Crystal, System, Method, Wavenumber of the lowest-lying optical phonon at the Brillouin zone centre (negative if imaginary) [cm-1]
CaF2-type CoSi2, under biaxial strain of -0.75% in the (110) plane, PBEsol, 340.9